[r2SCAN] monoclinic Ag6RbCsTe4 (space group C2/m, #12), +1.6% [001] uniaxial strain, lateral dimensions fixed: CBM effective mass = 0.70 m_e
[r2SCAN] rhombohedral B5P2As2Sb (space group R3m, #160): CBM effective mass = 0.30 m_e
[r2SCAN+rVV10] monoclinic Hg2PdCs2Cl8 (space group C2/m, #12) (remark: doubtful): CBM effective mass = 2.08 m_e
[revTPSS] Ba2AgSbO6 (space group I4/m), +2.4% uniaxial strain along [001], other dimensions held: CBM effective mass = 2.13 m_e
[r2SCAN] rhombohedral GaCuSi2O6 (space group R3, #146), +1% (0001) biaxial strain: CBM effective mass = 0.37 m_e
[HSE06] RuAgF6 (space group R-3), +2.4% uniaxial strain along [0001] (remark: doubtful): CBM effective mass = 4.22 m_e
[LDA] Sb4TeSe3Cl4 (space group P3m1), -2.4% biaxial strain in the (0001) plane, other dimensions held: CBM effective mass = 0.18 m_e
[PBEsol] tetragonal WO3 (space group P4/ncc, #130), uniaxially strained by +1.2% along [100] (remark: doubtful): CBM effective mass = 0.24 m_e; vs measured: unstrained WO3 (P21/c): electron mass = 0.9 m_e (298 K, approximate value)